Formula, Case, Method, Remark, Result
α-cristobalite SiO2(101) with 4.9 single silanols per nm², "etch step (*O)3Zr(OH) + HCl(g) → (*O)3ZrCl + H2O(g) (HCl replacing OH; Zr in place of the reacting Si atom), 1.63 nm² cell", HSE06-D3(BJ)//r2SCAN+rVV10 with a ωB97M-V cluster correction, r2SCAN+rVV10 missed its lab check on barriers; a higher saddle may lie on the way; the saddle covers only a later part of the step; the saddle covers only part of the step; the saddle may be that of another motion, backward barrier from the surface-bound products 0.08 eV
"Si(100)-(2×1), with one H on each dimer atom", "etch step (*Ge)2(*GeH)SiF + HF(g) + H2O(g) → (*Ge)(*GeH)SiF2 + *GeH + H2O(g) (HF breaking the Si-Ge back bond, with H2O as the proton's relay; Ge in place of three of the site's Si neighbours), 1.18 nm² cell", HSE06-D3(BJ)//r2SCAN+rVV10, r2SCAN+rVV10 missed its lab check on barriers; a higher saddle may lie on the way; the saddle covers only a later part of the step; the saddle covers only part of the step, backward barrier from the adsorbed product state 1.26 eV